Calculations on Al at the Σ7 (21-30)[0001] symmetric tilt grain boundary in hcp Ru (substituting for Ru, 3.28 solute atoms per nm²) with r2SCAN meta-GGA yield a nearest-neighbor Al-Ru distance (shortest) of 2.67 angstrom, a Bader partial charge on the Al solute of 1.73 e and a grain boundary expansion relative to the clean boundary, measured along the boundary normal of 0.06 angstrom.